[rev-vdW-DF2//r2SCAN+rVV10] hydroxylated (-111) surface of monoclinic HfO2 (2.3 μ1-OH and 2.3 bridging OH per nm²) with 1.5 HCl per nm² adsorbed, 1.31 nm² supercell: ΔE_vac vs. the unmodified surface (referenced to the potential deep in the slab) = 0.31 eV
[RPBE//r2SCAN+rVV10] Pt(111) + 1.2 I/nm² (adsorbed on the bare surface), reaction HI(g) → I(surface) + 1/2 H2(g), 0.80 nm² supercell (remark: r2SCAN+rVV10 missed its lab check; r2SCAN+rVV10's magnetism here may be an artefact): mean differential reaction energy over the range from zero to this coverage = -1.14 eV
[r2SCAN+rVV10] amorphous Si44N62H26 (a model of SiN:H at 20 at.% H concentration), reaction Si-H + H2O → Si-OH + H2 of one molecule with one Si-H bond, H bound to 1 Si is displaced from Si with 1 H and 3 N ligands, at a single representative 1.47 Å bond (remark: this method missed its lab check on reaction energies; the glass is a bond-switching model): reaction free energy ΔG (T = 25 °C, p = 1 bar for each gas, byproduct desorbed into the gas) = -1.14 eV, reaction free energy ΔG (T = 400 °C, p = 1 bar for each gas, byproduct desorbed into the gas) = -1.02 eV, reaction free energy ΔG (T = 900 °C, p = 1 bar for each gas, byproduct desorbed into the gas) = -0.90 eV
[optB88-vdW//rev-vdW-DF2] surface reaction CHC_ads → CH_ads + C_ads over Ru(10-11) (remark: not checked against measurements): reaction energy at infinite separation of the adsorbed species = -0.97 eV
[r2SCAN-D4//ωB97X-D3(BJ)] the gas-phase dissociative ionization e⁻ + BCl2(PH3) → BCl2 + PH3⁺ + 2 e⁻ (remark: not checked against measurements): thermochemical reaction threshold ΔE(0 K) = 10.61 eV
[PBEsol ΔSCF on r2SCAN+rVV10 geometries] bare Co(0001), Hf atom (bonded to 4 Cl, and to 3 Co of the surface) of intact adsorbed HfCl4, coverage 1.19 per nm² (remark: not checked against measurements; about the mean of a spin-split line; less sure for a transition metal in a compound): XPS chemical shift of Hf 4f7/2 vs. Hf bonded to 4 Cl in HfCl4(g) (adsorbate-free surface work function added) = -3.38 eV
[GGA-PBEsol] gallium grain-boundary diffusion along the CSL Σ5 (310)[001] symmetric tilt boundary in face-centred cubic gold (remark: the same calculation in r2SCAN missed its lab check): migration energy of the Ga–vacancy pair on Au sites along [001] = 0.51 eV, migration energy of the Ga–vacancy pair on Au sites along [1-30] = 0.51 eV, migration activation energy Em of interstitial(cy) Ga parallel to [001] = 0.35 eV, migration activation energy Em of interstitial(cy) Ga parallel to [1-30] = 0.59 eV
[r²SCAN] a-InGaZnO4 (low density, 5.53 g/cc), O atom (bonded to 1 In and 2 Ga; 3.08 Å from the defect) at interstitial H (charge +1; as a hydroxyl; nearest metals Zn at 2.5 Å, Ga at 2.5 Å, Zn at 2.5 Å, Ga at 2.7 Å and Zn at 3.0 Å) (remark: not checked against measurements; a learned potential made the glass; without the cell's charged background, about 0.2 eV higher per unit of positive charge; with the core hole its sign may differ): ΔEB(O 1s, initial state) with respect to the pristine-film O average = 0.13 eV, ΔEB(O 1s, initial state) with respect to the same site in the defect-free cell = 0.07 eV
[HSE06//r2SCAN+rVV10] Cl-substituted monolayer MoS2 with 5.7 S atoms per nm² replaced, 1.40 nm² supercell (remark: a rebuilt layer, which a real surface needn't reach): ΔE_vac vs. the unmodified surface (referenced to the potential deep in the slab) = -0.69 eV
[transition-state theory on ωB97M-V//r2SCAN+rVV10 with a CCSD(T) cluster correction] otherwise hydrogen-terminated Si(001) 2x1 surface, reaction Cl* + H* → HCl(g) (recombinative desorption) with one atom from each of two neighbouring top atoms that aren't dimerised (GeH-Cl and GeH-H), 2.36 nm² supercell (remark: r2SCAN+rVV10 missed its lab check on barriers; a higher saddle may lie on the way; a lower path may exist; the surface rearranged as it relaxed): log10(k/s⁻¹) at 400 °C = -1.2, log10(k/s⁻¹) at 600 °C = 2.1, log10(k/s⁻¹) at 800 °C = 4.1, log10(k/s⁻¹) at 1000 °C = 5.5
[r2SCAN on r2SCAN+rVV10 geometries] dehydrated a-SiO2 (strained, exposed Si sites, 1.4 free OH nm⁻²), reacted HfI4 (inserted into a surface Si-O bond), adsorbed at a surface density of 0.69 × 10¹⁴ per cm² (remark: one small patch, and a learned potential made the glass; the surface is metastable, as it has a lower form; other products may be lower): adsorbate-induced vacuum level shift relative to the adsorbate-free surface = 0.25 eV
[rev-vdW-DF2] cod adsorbed on Si-terminated PtSi(011) (axes b < a < c), cod: 1,5-cyclooctadiene (remark: this method missed its lab check): Ead (negative = bound) = -1.95 eV, formation energy with CH4(g) and H2(g) as reference states = 6.23 eV
[harmonic transition-state theory on r2SCAN+rVV10//rev-vdW-DF2] MoO(NH2)(OH)(ad) → MoO(NH)(OH)(ad) + H(ad) on β-Mo2N(001) (Mo/N-terminated) (remark: the same calculation in rev-vdW-DF2 missed its lab check on barriers; the program warned about an electronic state): log10(kf/s⁻¹) at 200 °C = -1.5, log10(kf/s⁻¹) at 300 °C = 1.1, log10(kf/s⁻¹) at 400 °C = 3.0, lg(k_rev/s⁻¹) at 300 °C, site-normalised, unit coverages = 0.5
[transition-state theory on ωB97M-V//r2SCAN+rVV10] α-AlF3(01-12) at its fivefold site, ligand transfer F* + GeCl4 → Cl* + GeFCl3, which hands Cl to a top Al atom (originally bonded to 5 F), 1.92 nm² cell (remark: r2SCAN+rVV10 missed its lab check on barriers; a lower path may exist; the products lie above the transition state): log10 of the rate of passing over the activation barrier in s⁻¹ per available site, gas reactant at 1 Torr, 150 °C = 1.8, log10 of the rate of passing over the activation barrier in s⁻¹ per available site, gas reactant at 1 Torr, 250 °C = 1.5, log10 of the rate of passing over the activation barrier in s⁻¹ per available site, gas reactant at 1 Torr, 350 °C = 1.3, log10 of the rate constant (s⁻¹) from the adsorbed state at 150 °C = 5.8, log10 of the rate constant (s⁻¹) from the adsorbed state at 250 °C = 7.0, log10 of the rate constant (s⁻¹) from the adsorbed state at 350 °C = 7.8
[r2SCAN+rVV10//rev-vdW-DF2] Mo(C6H6)2 adsorbed on Mo(321) (remark: the same calculation in rev-vdW-DF2 missed its lab check): Ead (negative = bound) = -5.40 eV, reaction energy of formation from solid molybdenum, gaseous CH4 and gaseous H2 = 10.62 eV
[HSE06 on r2SCAN geometries] Cd atom dissolved interstitially in amorphous SiO2, midgap Fermi level (remark: not checked against measurements; a learned potential made the glass; no lower charge was tried): energetically favoured charge state = 0.00 e